We ran DFT-LDA on SnZrSr2O6 in I4/m (+1.6% strain along the [001] axis, no transverse cell relaxation) and found that its calculated Eg is 3.89 eV.
When La2RuAlO6 in Fm-3m is calculated with DFT-LDA (remark: doubtful: it includes the strain energy of another functional's geometry), the formation energy per atom is -3.04 eV atom⁻¹.
We ran DFT (PBEsol) on Ni5PtFeMn in P4/mmm ((100) in-plane biaxial strain of -1.5%) and found that its V/N is 11.3 Å3/atom.
We ran DFT (PBE) on IrWO5 in Amm2 (+1.6% biaxial strain in the (001) plane, other dimensions held) and found that its electronic density of states near the Fermi level (within about 0.2 eV) is 0.296 states/eV per atom, its maximum local spin moment is 0.000 μ_B, its energy relative to the unstrained structure is 11.24 meV per atom and its direction-averaged in-plane stress σip (positive for tension) is 8.481 GPa.
We ran PBE+D3(BJ) on ZnSe2 in P-3m1 and found that its electronic density of states near the Fermi level (within about 0.2 eV) is 0.659 states/eV per atom, its mean Fermi velocity ⟨vF⟩ is 6.775 10⁵ m/s and its energy relative to the pyrite phase is 219.0 meV per atom.
When GaInNAs in I212121 is calculated with PBE+D3(BJ), the lowest zone-centre optic mode frequency (negative when imaginary) is 73.99 cm⁻¹.
We ran CHGNet 0.3.0 (machine-learned potential) on cubic ZrBaO3 in Pm-3m (+2.4% biaxial (110) strain at constant perpendicular cell length) and found that its energy relative to the unstrained structure is 18.54 meV per atom and its direction-averaged in-plane stress σip (positive for tension) is 7.441 GPa.
We ran WC on IrO2 in P42/mnm and found that its electronic density of states near the Fermi level (within about 0.2 eV) is 0.477 states/eV per atom.
When Al2GaAs3 in P3m1 is calculated with r2SCAN meta-GGA, the V/N is 22.8 Å3/atom.
When FeSi-type AlPt is calculated with DFT (PBEsol), the electronic density of states near the Fermi level (within about 0.2 eV) is 0.210 states/eV per atom, the G_Hill is 81.07 GPa, the Hill Young's modulus EH is 214.7 GPa, the elastic stiffness coefficient c11 is 319.7 GPa, the elastic stiffness coefficient c12 is 145.7 GPa and the elastic stiffness coefficient c44 is 77.35 GPa.
We ran B3LYP on Ti2CaBaO6 in P4/mmm (under uniaxial strain of +1% in the [110] direction) and found that its calculated direct gap Eg,dir is 3.795 eV.
When beta-Li3N ((10-10) in-plane biaxial strain of +1.5%) is calculated with DFT-LDA (remark: without LO-TO splitting), the highest Γ-point phonon frequency is 625 cm⁻¹.